First-principles data

Crystal	Space group	System	Method	Result
C10H6CaN4O4	I41/amd	-	r²SCAN+rVV10	avg. on-site spring constant k of Ca 132 N/m; avg. on-site spring constant k of C 824 N/m; avg. on-site spring constant k of O 423 N/m; avg. on-site spring constant k of N 614 N/m; avg. on-site spring constant k of H 231 N/m
GaZnAsS	R3m	p-type conduction	HSE06+SOC	thermopower S with 1e+18 carriers/cm³ at 600 K 504 μV K⁻¹; thermopower S with 1e+19 carriers/cm³ at 600 K 313 μV K⁻¹; thermopower S with 1e+20 carriers/cm³ at 600 K 161 μV K⁻¹; thermopower S with 1e+21 carriers/cm³ at 600 K 64 μV K⁻¹
Al4Pt3IrSr2	P-4m2	-	PBEsol+SOC	a-axis plasma energy 4.0 eV; ωp (E ∥ c) 3.1 eV
Ca2LaTaN4	Pmn21	electrons	HSE06+SOC	maximum power factor per unit relaxation time (PF/τ) for Seebeck magnitudes ≥ 100 μV/K at 600 K 16 ×10¹⁰ W/(m K² s)